Relaxed structures from a DFT study of CH2 adsorbed on Mo(110) precovered with 10.7 O per nm²

They can include metastable forms and reference structures, such as a clean host or a free molecule. Learned potentials proposed many of the starting structures, and made any amorphous part.

A slab (CH2Mo64O12), relaxed in rev-vdW-DF2 with the first 32 atoms held:
79
Lattice="10.9074 0 0 -3.6358 10.2836 0 0 0 22.5" pbc="T T F"
Mo 0 0 6
Mo 2.727 0 6
Mo 5.454 0 6
Mo 8.181 0 6
Mo -0.909 2.571 6
Mo 1.818 2.571 6
Mo 4.545 2.571 6
Mo 7.272 2.571 6
Mo -1.818 5.142 6
Mo 0.909 5.142 6
Mo 3.636 5.142 6
Mo 6.363 5.142 6
Mo -2.727 7.713 6
Mo 0 7.713 6
Mo 2.727 7.713 6
Mo 5.454 7.713 6
Mo 0.909 1.285 8.226
Mo 3.636 1.285 8.226
Mo 6.363 1.285 8.226
Mo 9.089 1.285 8.226
Mo 0 3.856 8.226
Mo 2.727 3.856 8.226
Mo 5.454 3.856 8.226
Mo 8.181 3.856 8.226
Mo -0.909 6.427 8.226
Mo 1.818 6.427 8.226
Mo 4.545 6.427 8.226
Mo 7.272 6.427 8.226
Mo -1.818 8.998 8.226
Mo 0.909 8.998 8.226
Mo 3.636 8.998 8.226
Mo 6.363 8.998 8.226
Mo 0.897 5.149 10.437
Mo -0.894 10.275 10.442
Mo 10.884 0.047 10.521
Mo 1.818 2.545 10.465
Mo 4.572 2.494 10.465
Mo -0.925 2.638 10.462
Mo 7.288 2.564 10.455
Mo 3.641 5.057 10.46
Mo 6.377 5.102 10.457
Mo -1.814 5.199 10.462
Mo 2.741 7.645 10.463
Mo -2.723 7.744 10.49
Mo 0.006 7.715 10.455
Mo 5.492 7.69 10.512
Mo 1.847 10.225 10.467
Mo 4.552 10.271 10.467
Mo 0.918 1.365 12.621
Mo 6.467 0.94 12.672
Mo 3.687 1.215 12.739
Mo 9.05 1.599 12.686
Mo 5.608 3.486 12.677
Mo 2.799 3.786 12.682
Mo 0.041 3.92 12.678
Mo 8.137 4.219 12.66
Mo 4.685 6.026 12.678
Mo 1.892 6.326 12.663
Mo 3.72 8.611 12.664
Mo 0.99 8.909 12.721
Mo -1.733 9.08 12.652
Mo -0.832 6.486 12.788
Mo 7.176 6.829 12.797
Mo 6.21 9.386 12.857
O 7.291 2.583 13.68
O 6.415 5.176 13.695
O 5.285 7.673 13.743
O 4.567 10.261 13.714
O 5.028 0.23 13.924
O 2.171 0.443 13.882
O 4.072 2.841 13.915
O -1.306 4.939 13.907
O 3.19 5.382 13.88
O 2.281 7.886 13.9
O -0.47 8.07 13.911
O 7.67 8.46 13.852
C -0.33 2.37 14.157
H 0.401 1.726 14.708
H -0.912 2.846 14.961

A slab (CH2Mo64O12), relaxed in rev-vdW-DF2 with the first 32 atoms held:
79
Lattice="10.9074 0 0 -3.6358 10.2836 0 0 0 22.5" pbc="T T F"
Mo 0 0 6
Mo 2.727 0 6
Mo 5.454 0 6
Mo 8.181 0 6
Mo -0.909 2.571 6
Mo 1.818 2.571 6
Mo 4.545 2.571 6
Mo 7.272 2.571 6
Mo -1.818 5.142 6
Mo 0.909 5.142 6
Mo 3.636 5.142 6
Mo 6.363 5.142 6
Mo -2.727 7.713 6
Mo 0 7.713 6
Mo 2.727 7.713 6
Mo 5.454 7.713 6
Mo 0.909 1.285 8.226
Mo 3.636 1.285 8.226
Mo 6.363 1.285 8.226
Mo 9.089 1.285 8.226
Mo 0 3.856 8.226
Mo 2.727 3.856 8.226
Mo 5.454 3.856 8.226
Mo 8.181 3.856 8.226
Mo -0.909 6.427 8.226
Mo 1.818 6.427 8.226
Mo 4.545 6.427 8.226
Mo 7.272 6.427 8.226
Mo -1.818 8.998 8.226
Mo 0.909 8.998 8.226
Mo 3.636 8.998 8.226
Mo 6.363 8.998 8.226
Mo -0.886 2.571 10.447
Mo 4.577 10.26 10.416
Mo 4.605 2.537 10.498
Mo 7.322 2.544 10.46
Mo 1.849 2.555 10.475
Mo -1.816 5.14 10.491
Mo 0.919 5.135 10.471
Mo 3.667 5.114 10.482
Mo 6.388 5.115 10.458
Mo -2.719 7.708 10.465
Mo -0.003 7.707 10.487
Mo 2.732 7.69 10.458
Mo 5.476 7.709 10.47
Mo -3.625 10.271 10.479
Mo -0.872 10.269 10.469
Mo 1.869 10.258 10.5
Mo 1.043 1.327 12.648
Mo 4.564 6.288 12.641
Mo 6.316 9.043 12.602
Mo 6.561 1.145 12.656
Mo 3.774 1.192 12.739
Mo 9.242 1.394 12.708
Mo 5.627 3.702 12.744
Mo 2.855 3.763 12.73
Mo 0.122 3.873 12.71
Mo 8.276 3.861 12.659
Mo 1.85 6.299 12.724
Mo 7.245 6.453 12.73
Mo 3.637 8.72 12.707
Mo 0.958 8.888 12.732
Mo -1.837 9.027 12.742
Mo -0.881 6.429 12.751
O 4.59 10.229 13.702
O 5.174 0.286 13.852
O 2.275 0.385 13.899
O 4.219 2.825 13.906
O 1.411 2.91 13.897
O 9.583 2.939 13.903
O 3.214 5.407 13.89
O 5.88 5.377 13.864
O 0.433 5.484 13.945
O 8.581 5.46 13.872
O 2.283 7.927 13.932
O -0.483 8.079 13.916
C 7.605 8.127 14.126
H 6.774 8.745 14.599
H 8.125 7.738 15.012

A slab (CH2Mo64O12), relaxed in rev-vdW-DF2 with the first 32 atoms held:
79
Lattice="10.9074 0 0 -3.6358 10.2836 0 0 0 22.5" pbc="T T F"
Mo 0 0 6
Mo 2.727 0 6
Mo 5.454 0 6
Mo 8.181 0 6
Mo -0.909 2.571 6
Mo 1.818 2.571 6
Mo 4.545 2.571 6
Mo 7.272 2.571 6
Mo -1.818 5.142 6
Mo 0.909 5.142 6
Mo 3.636 5.142 6
Mo 6.363 5.142 6
Mo -2.727 7.713 6
Mo 0 7.713 6
Mo 2.727 7.713 6
Mo 5.454 7.713 6
Mo 0.909 1.285 8.226
Mo 3.636 1.285 8.226
Mo 6.363 1.285 8.226
Mo 9.089 1.285 8.226
Mo 0 3.856 8.226
Mo 2.727 3.856 8.226
Mo 5.454 3.856 8.226
Mo 8.181 3.856 8.226
Mo -0.909 6.427 8.226
Mo 1.818 6.427 8.226
Mo 4.545 6.427 8.226
Mo 7.272 6.427 8.226
Mo -1.818 8.998 8.226
Mo 0.909 8.998 8.226
Mo 3.636 8.998 8.226
Mo 6.363 8.998 8.226
Mo 5.404 7.706 10.443
Mo 8.141 7.709 10.432
Mo 4.597 10.262 10.439
Mo -0.831 2.565 10.466
Mo 1.888 2.558 10.482
Mo 4.624 2.561 10.469
Mo 7.355 2.574 10.456
Mo 0.918 5.135 10.453
Mo 3.648 5.134 10.482
Mo 6.381 5.148 10.487
Mo -1.799 5.154 10.481
Mo -0.019 7.71 10.474
Mo 2.692 7.714 10.486
Mo 1.869 10.238 10.49
Mo -3.603 10.265 10.452
Mo -0.883 10.261 10.485
Mo 4.003 1.288 12.651
Mo 6.816 1.289 12.656
Mo 9.515 1.294 12.674
Mo 0.153 3.805 12.722
Mo 2.886 3.807 12.742
Mo 5.6 3.759 12.731
Mo 8.343 3.783 12.725
Mo 1.722 6.314 12.711
Mo 4.478 6.338 12.669
Mo -1.024 6.366 12.687
Mo 7.166 6.371 12.676
Mo -2.048 8.91 12.662
Mo 6.05 8.888 12.655
Mo 1.333 1.31 12.753
Mo 0.587 8.907 12.783
Mo 3.322 8.865 12.82
O -3.595 10.194 13.614
O 4.618 10.179 13.648
O 5.47 0.144 13.658
O 1.491 2.897 13.946
O 4.224 2.858 13.936
O 6.955 2.852 13.92
O 9.673 2.859 13.927
O 5.811 5.448 13.875
O 0.288 5.47 13.912
O 3.119 5.473 13.902
O 8.505 5.471 13.879
O 1.955 7.915 13.924
C -0.89 10.199 14.041
H 3.59 0.133 14.724
H -1.691 10.015 14.788

A slab (CH2Mo64O12), relaxed in rev-vdW-DF2 with the first 32 atoms held:
79
Lattice="10.9074 0 0 -3.6358 10.2836 0 0 0 22.5" pbc="T T F"
Mo 0 0 6
Mo 2.727 0 6
Mo 5.454 0 6
Mo 8.181 0 6
Mo -0.909 2.571 6
Mo 1.818 2.571 6
Mo 4.545 2.571 6
Mo 7.272 2.571 6
Mo -1.818 5.142 6
Mo 0.909 5.142 6
Mo 3.636 5.142 6
Mo 6.363 5.142 6
Mo -2.727 7.713 6
Mo 0 7.713 6
Mo 2.727 7.713 6
Mo 5.454 7.713 6
Mo 0.909 1.285 8.226
Mo 3.636 1.285 8.226
Mo 6.363 1.285 8.226
Mo 9.089 1.285 8.226
Mo 0 3.856 8.226
Mo 2.727 3.856 8.226
Mo 5.454 3.856 8.226
Mo 8.181 3.856 8.226
Mo -0.909 6.427 8.226
Mo 1.818 6.427 8.226
Mo 4.545 6.427 8.226
Mo 7.272 6.427 8.226
Mo -1.818 8.998 8.226
Mo 0.909 8.998 8.226
Mo 3.636 8.998 8.226
Mo 6.363 8.998 8.226
Mo 4.572 2.529 10.447
Mo -0.923 10.265 10.441
Mo 1.832 10.275 10.426
Mo 8.196 0.001 10.46
Mo 1.857 2.543 10.484
Mo -0.906 2.56 10.476
Mo 7.274 2.561 10.46
Mo -1.804 5.14 10.472
Mo 0.95 5.116 10.497
Mo 3.675 5.103 10.503
Mo 6.396 5.131 10.464
Mo -2.725 7.713 10.475
Mo 0.016 7.704 10.476
Mo 2.757 7.707 10.489
Mo 5.473 7.7 10.476
Mo -3.612 10.264 10.451
Mo 3.721 1.109 12.637
Mo 9.117 1.261 12.573
Mo 0.134 3.86 12.643
Mo 5.608 3.87 12.637
Mo 6.355 1.224 12.699
Mo 0.929 1.276 12.726
Mo 1.92 6.328 12.731
Mo -0.809 6.405 12.727
Mo 4.647 6.358 12.738
Mo 7.381 6.405 12.713
Mo 0.92 8.898 12.653
Mo -1.798 8.952 12.715
Mo 3.579 8.952 12.666
Mo 6.331 8.994 12.749
Mo 2.96 3.75 12.792
Mo 8.391 3.872 12.808
O 7.765 2.234 13.808
O 2.291 0.329 13.875
O 10.352 0.402 13.876
O 1.424 2.922 13.863
O 0.486 5.429 13.897
O 3.239 5.419 13.928
O 5.988 5.413 13.901
O 8.713 5.451 13.938
O -0.448 8.047 13.899
O 2.224 8.029 13.879
O 4.907 8.05 13.874
O 7.677 8.052 13.903
C 4.624 2.499 14.074
H 5.414 2.961 14.715
H 3.933 2.11 14.851

A slab (CH2Mo64O12), relaxed in rev-vdW-DF2 with the first 32 atoms held:
79
Lattice="10.9074 0 0 -3.6358 10.2836 0 0 0 22.5" pbc="T T F"
Mo 0 0 6
Mo 2.727 0 6
Mo 5.454 0 6
Mo 8.181 0 6
Mo -0.909 2.571 6
Mo 1.818 2.571 6
Mo 4.545 2.571 6
Mo 7.272 2.571 6
Mo -1.818 5.142 6
Mo 0.909 5.142 6
Mo 3.636 5.142 6
Mo 6.363 5.142 6
Mo -2.727 7.713 6
Mo 0 7.713 6
Mo 2.727 7.713 6
Mo 5.454 7.713 6
Mo 0.909 1.285 8.226
Mo 3.636 1.285 8.226
Mo 6.363 1.285 8.226
Mo 9.089 1.285 8.226
Mo 0 3.856 8.226
Mo 2.727 3.856 8.226
Mo 5.454 3.856 8.226
Mo 8.181 3.856 8.226
Mo -0.909 6.427 8.226
Mo 1.818 6.427 8.226
Mo 4.545 6.427 8.226
Mo 7.272 6.427 8.226
Mo -1.818 8.998 8.226
Mo 0.909 8.998 8.226
Mo 3.636 8.998 8.226
Mo 6.363 8.998 8.226
Mo 1.83 2.556 10.44
Mo 7.267 10.269 10.43
Mo 2.731 0.005 10.476
Mo -0.867 2.526 10.455
Mo 7.328 2.533 10.48
Mo 4.559 2.554 10.484
Mo -1.752 5.099 10.509
Mo 0.952 5.129 10.473
Mo 3.675 5.149 10.453
Mo 6.424 5.117 10.486
Mo -2.697 7.704 10.491
Mo 0.018 7.695 10.472
Mo 2.721 7.719 10.473
Mo 5.468 7.699 10.472
Mo 1.815 10.274 10.466
Mo 4.52 10.266 10.453
Mo 3.578 1.343 12.608
Mo 5.644 3.866 12.643
Mo 6.337 8.874 12.645
Mo 9.045 1.026 12.687
Mo 0.757 1.208 12.664
Mo 6.298 1.268 12.741
Mo 8.459 3.717 12.73
Mo 0.317 3.877 12.687
Mo 3.009 3.96 12.71
Mo 7.399 6.312 12.738
Mo -0.792 6.354 12.745
Mo 1.935 6.425 12.723
Mo 4.665 6.405 12.722
Mo -1.888 8.943 12.666
Mo 3.605 8.924 12.729
Mo 0.838 9 12.745
O -0.856 2.506 13.699
O 2.014 2.462 13.687
O 6.902 2.911 13.85
O 7.672 0.289 13.916
O 0.552 5.445 13.929
O 5.968 5.429 13.9
O 8.723 5.361 13.911
O 3.278 5.484 13.941
O -0.581 8.046 13.892
O 2.185 8.045 13.933
O 4.982 8.045 13.909
O 7.664 8.01 13.868
C 4.835 0.396 14.136
H 3.967 0.948 14.615
H 5.401 0.045 15.011

A slab (Mo64O12), relaxed in rev-vdW-DF2 with the first 32 atoms held:
76
Lattice="10.9074 0 0 -3.6358 10.2836 0 0 0 22.5" pbc="T T F"
Mo 0 0 6
Mo 2.727 0 6
Mo 5.454 0 6
Mo 8.181 0 6
Mo -0.909 2.571 6
Mo 1.818 2.571 6
Mo 4.545 2.571 6
Mo 7.272 2.571 6
Mo -1.818 5.142 6
Mo 0.909 5.142 6
Mo 3.636 5.142 6
Mo 6.363 5.142 6
Mo -2.727 7.713 6
Mo 0 7.713 6
Mo 2.727 7.713 6
Mo 5.454 7.713 6
Mo 0.909 1.285 8.226
Mo 3.636 1.285 8.226
Mo 6.363 1.285 8.226
Mo 9.089 1.285 8.226
Mo 0 3.856 8.226
Mo 2.727 3.856 8.226
Mo 5.454 3.856 8.226
Mo 8.181 3.856 8.226
Mo -0.909 6.427 8.226
Mo 1.818 6.427 8.226
Mo 4.545 6.427 8.226
Mo 7.272 6.427 8.226
Mo -1.818 8.998 8.226
Mo 0.909 8.998 8.226
Mo 3.636 8.998 8.226
Mo 6.363 8.998 8.226
Mo 7.28 2.544 10.44
Mo 1.833 10.255 10.415
Mo 2.733 0.001 10.476
Mo 1.86 2.548 10.474
Mo 4.579 2.535 10.452
Mo -0.89 2.553 10.462
Mo -1.798 5.131 10.468
Mo 0.943 5.122 10.492
Mo 3.678 5.111 10.492
Mo 6.396 5.106 10.502
Mo -2.72 7.712 10.486
Mo 0.012 7.704 10.481
Mo 2.757 7.703 10.483
Mo 5.48 7.696 10.483
Mo -3.614 10.272 10.461
Mo 4.571 10.27 10.459
Mo 3.742 1.15 12.643
Mo 6.396 1.215 12.645
Mo 9.132 1.273 12.566
Mo 0.144 3.847 12.648
Mo 2.956 3.76 12.736
Mo 5.606 3.774 12.683
Mo 8.392 3.861 12.718
Mo 1.924 6.339 12.729
Mo 4.65 6.35 12.732
Mo -0.813 6.384 12.737
Mo 7.388 6.396 12.736
Mo -1.801 8.932 12.725
Mo 0.934 8.899 12.654
Mo 3.603 8.941 12.676
Mo 0.915 1.28 12.751
Mo 6.332 8.985 12.761
O 2.346 0.349 13.844
O 7.074 2.707 13.806
O 1.469 2.903 13.85
O 10.34 0.407 13.882
O 0.502 5.414 13.894
O 3.251 5.381 13.906
O 5.968 5.366 13.874
O 8.712 5.436 13.935
O -0.442 8.04 13.897
O 2.232 8.017 13.88
O 4.921 8.042 13.894
O 7.672 8.041 13.92
